First-principles data

- SrGe2I6 in No. 12, under biaxial strain of -2% in the (001) plane: r2SCAN+rVV10 first-shell I bond distance (max.) 3.266 Å, lattice strain perpendicular to the (001) planes 2.559 %
- I2Br in No. 5, -0.5% strain applied along the [100] axis: r2SCAN+D3(BJ) first-shell I bond distance (max.) 2.882 Å